Computed values

Crystal; Space group; Functional; Result
LaO6Sn2Ta; C2/m; HSE06@PBE; theoretical lowest direct bandgap 3.018 eV
GeNbSiTa; Pmm2; PBEsol; DOS within ~0.2 eV of E_F 0.399 states/eV per atom